Simulation summary

Compound  Space group  Case  Method  Remark  Result  experiment
tetragonal Ba-Mg-Au compound BaMgAu (101) surface  P4/nmm  slab thickness = 11.9 Å  DFT-PBEsol  -  N(E) within ~0.2 eV of EF 0.768 states/eV per atom  -
trigonal EuAl2Ge2 (europium aluminum germanide)  P-3m1  (11-20) slab, slab thickness = 4.2 Å  HSE12  -  largest local magnetic moment (spin contribution) 6.972 μB  -
Sr3CaZr4N8  C2/m  -  DFT-HSE06  -  ΔHf -1.16 eV/atom  -
hexagonal HfV6Ge6 (hafnium vanadium germanide)  P6/mmm  -  r²SCAN+SOC  doubtful: it includes the strain energy of another functional's geometry  ΔHf -0.46 eV/atom  -
tetragonal AgLiMnAsTe4  I-4  -  PET-OMat-S (machine-learned potential)  -  mean atomic volume 31.6 Å³ per atom  -
VMo3Ga2C2  P3m1  neutral C vacancy (next to 6 Mo), 32-atom cell, from the pure elements  N12  doubtful: it includes the strain energy of another functional's geometry  formation enthalpy 0.45 eV  -
rhombohedral TiVC (titanium vanadium carbide)  R3m  (11-20) slab, slab thickness = 4.5 Å  DFT-PBEsol  -  work function φ 3.38 eV  -
tetragonal Nb-Ru-Fe compound NbRu2Fe  P4/mmm  -  PBEsol+DMFT  -  maximum PM-phase persistent d-shell moment 2.721 μB; maximum instantaneous local moment of a d shell 2.911 μB  -
orthorhombic Ta5B2P  Fmmm  neutral V_Ta (4-fold site), 32-atom supercell  TM  -  N(E) within ~0.4 eV of EF 0.319 states/eV per atom  -
Cs2H2SSe  P1  neutral H vacancy (next to 1 S), 36-atom cell  DFT-HSE06  -  theoretical largest energy gap near the Fermi level 2.364 eV; theoretical highest occupied to lowest unoccupied eigenvalue gap 1.483 eV; net spin magnetic moment per cell 1 μB  -
orthorhombic Zr3AuC (zirconium gold carbide)  Cmcm  (110) slab, slab thickness = 9.7 Å  DFT-r2SCAN  -  surface energy 2.07 J/m^2  -
trigonal HfNbCSn (11-20) surface  P-3m1  slab thickness = 4.9 Å  DFT-r2SCAN  -  surface energy 2.11 J/m^2  -
hexagonal CaZnGe (calcium zinc germanide)  P-62m  (10-10) slab, slab thickness = 6.0 Å  DFT-r2SCAN  -  mean distance to the closest neighbouring atom 2.732 Å; film thickness t from the outermost nuclear positions 5.254 Å; closest atom–atom distance 2.556 Å  -
stannite Cu2HgGeS4  I-42m  Au substituting for Ge, 1 in 4  DFT-HSE06  -  theoretical largest energy gap near the Fermi level 0.644 eV; theoretical highest occupied to lowest unoccupied eigenvalue gap 0.000 eV  undoped Cu2HgGeS4 (high-temperature orthorhombic, Pmn21): band gap = 1.6 eV
hexagonal tantalum diboride (10-11) surface  -  slab thickness = 12.4 Å  DFT-PBEsol  -  work function φ 4.50 eV  TaB2 (P6/mmm): work function = 4.09 eV (298 K)
tetragonal Ni5GeSi  P4/mmm  neutral V_Ni (11-fold site), 28-atom supercell  DFT-r2SCAN  -  average outward relaxation of the first-neighbor shell around the defect -0.029 Å; displacement d_max of the most displaced host atom 0.114 Å  -